DFT results

Task: estimate the HSE06 result for Fe on In's site with added H near the interface of amorphous HfO2 on amorphous In2O3 (3.0 Å into the amorphous In2O3 from interface 1) (remark: one site in one model; this method missed its lab check).
Answer: isotropic part of the 57Fe hyperfine tensor at the atom with the largest spin, charge state +3 -23.2 MHz